DFT results

Task: estimate the optB88-vdW//rev-vdW-DF2 result for the reaction Mo((CH3)3CN)2(N(CH3)2)2* + H* → Mo((CH3)3CN)2(N(CH3)2)* + HN(CH3)2* on Mo/Si-terminated tetragonal MoSi2(110) (remark: this method puts whole depositions too far uphill).
Answer: ΔE<sub>rxn</sub> (species adsorbed separately) -1.29 eV